Within r2SCAN+rVV10, wurtzite-structure Al0.75Sc0.25N with 6.25% anion-site occupancy by oxygen and 2.08% charge-compensating metal-site vacancies ((0001) layer biaxially strained by -3%, one Al35Sc12N45O3 quasirandom cell, no configurational averaging) is found to have a mean bond length of O of 1.861 Å.